| compound | space group | functional | onset of direct absorption at 1 per μm [eV] | calculated onset above band gap [eV] | onset of direct absorption at 10 per μm [eV] | direct absorption at 589 nm [per μm] | efficiency of an ideal solar cell 0.5 μm thick by direct absorption [%] |
|---|---|---|---|---|---|---|---|
| Mg$_3$CaSi$_3$O$_{10}$ | #2 | r²SCAN shifted to the HSE06 gap | 5.78 | 0.40 | 7.91 | 0.00 | 0.0 |
| cesium calcium zinc oxide Cs$_2$CaZn$_2$O$_4$ | #12 | r²SCAN shifted to the HSE06 gap | 3.86 | 0.06 | 4.94 | 0.00 | 0.2 |
| C$_{12}$H$_{14}$N$_4$O$_2$ | #14 | r²SCAN+rVV10 shifted to the HSE06 gap | 4.20 | 0.08 | 4.21 | 0.00 | 0.0 |
| scandium bromide ScBr$_4$ | #12 | r²SCAN+rVV10 shifted to the HSE06 gap | 3.12 | 0.03 | 4.64 | 0.00 | 2.0 |
| C$_{16}$H$_{22}$Br$_2$N$_2$ | #2 | r²SCAN+rVV10 shifted to the HSE06 gap | 3.51 | 0.07 | 3.59 | 0.00 | 1.2 |
| sodium strontium beryllium fluoride Na$_2$SrBe$_2$F$_8$ | #166 | r²SCAN shifted to the HSE06 gap | 9.71 | 0.23 | 10.16 | 0.00 | 0.0 |
| AcBa$_2$SbO$_6$ | #148 | r²SCAN shifted to the HSE06 gap | 6.03 | 0.62 | 6.31 | 0.00 | 0.0 |
| Ga$_2$Ge$_2$O$_7$ | #14 | r²SCAN shifted to the HSE06 gap | 4.78 | 0.23 | 5.77 | 0.00 | 0.0 |